hexagonal boron nitride, N-B pair (N_B–B_N), at the measured lattice, charge +1, spin 1/2, about Cs symmetry, nucleus: B with 3 N at 1.44 to 1.54 Å, 1.54 Å from the atom with the most spin by HSE06 (remark: in a test radical the isotropic part was over 25% off the all-electron value) → ¹¹B Fermi contact term A_iso -12.3 MHz, ¹¹B anisotropic hyperfine constant b (A∥ = a + 2b) 1.76 MHz